DFT results

Within ωB97X-D3(BJ), gaseous CoCl2(thf)⁺ (quintet, cation of: dichloro(tetrahydrofuran)cobalt) is found to have a Hirshfeld charge on Co of 0.53 e, a Hirshfeld atomic charge of each Cl of -0.01 e, a Hirshfeld charge of the coordinated thf of 0.49 e, a Hirshfeld spin population ρ_spin(Co) of 2.92, a Hirshfeld spin population per Cl atom of 0.46 and a Hirshfeld spin population on the tetrahydrofuran ligand of 0.16.
gaseous Co(CO)(NO)(thf)⁺ (doublet, cation of: carbonyl(nitrosyl)(tetrahydrofuran)cobalt) was studied in ωB97X-D3(BJ), where its Hirshfeld charge on Co equals 0.33 e, its CO ligand charge (Hirshfeld) equals 0.19 e, its summed Hirshfeld atomic charges of the NO ligand equals 0.09 e, its Hirshfeld charge of the coordinated thf equals 0.39 e, its Hirshfeld spin population ρ_spin(Co) equals 1.89 and its Hirshfeld fragment spin population ρ_spin of the carbonyl ligand equals 0.00.
gaseous CoCp(thf) (name: (cyclopentadienyl)(tetrahydrofuran)cobalt) was studied in ωB97X-D3(BJ), where its Hirshfeld charge on Co equals 0.06 e, its total Hirshfeld charge of the cyclopentadienyl group equals -0.31 e, its Hirshfeld charge of the coordinated thf equals 0.26 e, its Hirshfeld spin population ρ_spin(Co) equals 1.85, its Hirshfeld spin population on the Cp ligand equals 0.10 and its Hirshfeld spin population on the tetrahydrofuran ligand equals 0.04.
Within ωB97X-D3(BJ), gaseous CoCp(py)⁺ (quartet, cation of: (cyclopentadienyl)(pyridine)cobalt) is found to have a Hirshfeld charge on Co of 0.43 e, a total Hirshfeld charge of the cyclopentadienyl group of 0.14 e, a HPA charge on the py ligand of 0.42 e, a Hirshfeld spin population ρ_spin(Co) of 2.58, a Hirshfeld spin population on the Cp ligand of 0.36 and a Hirshfeld N_α − N_β on the pyridine ligand of 0.06.